DFT results

Compound & Method & Remark & Result \\
\hline
Pnma CaTiO3(010) on Cm AlGa3N4(010) [wurtzite (11-20)] & r2SCAN+rVV10 with HSE06 band edges & - & barrier height for holes going from CaTiO$_{3}$ to AlGa$_{3}$N$_{4}$ -0.993 eV; barrier height for electrons going from AlGa$_{3}$N$_{4}$ to CaTiO$_{3}$ -0.799 eV \\
Cu$_{3}$VS$_{4}$ (110)/MoO$_{3}$ (100) stack, fit 2 & r2SCAN+rVV10 with HSE06 band edges & - & barrier height for holes going from Cu$_{3}$VS$_{4}$ to MoO$_{3}$ 2.47 eV; barrier height for electrons going from MoO$_{3}$ to Cu$_{3}$VS$_{4}$ 1.27 eV \\
cubic ZnS (110)/BaO (100) stack & r2SCAN+rVV10 with HSE06 band edges & - & barrier height for holes going from ZnS to BaO -0.747 eV; barrier height for electrons going from BaO to ZnS -0.570 eV \\
Bi$_{2}$Te$_{2}$S (0001)/KPrO$_{2}$ (0001) stack & r2SCAN+rVV10 with HSE06 band edges & 4f levels left out & barrier height for holes going from Bi$_{2}$Te$_{2}$S to KPrO$_{2}$ -0.517 eV; barrier height for electrons going from KPrO$_{2}$ to Bi$_{2}$Te$_{2}$S -5.31 eV \\